DFT results

* TiO2(101) (anatase, clean surface), surface Ti atom (bonded to 5 O, and to C of the adsorbate; 0.7 Å below the adsorbate-free surface's top heavy atom) beside intact adsorbed pyrrole, coverage 0.86 per nm²: r2SCAN ΔSCF on r2SCAN+rVV10 geometries (remark: less sure for a transition metal in a compound) initial-state part of the Ti 2p3/2 shift (relative to the substrate's own line) -0.19 eV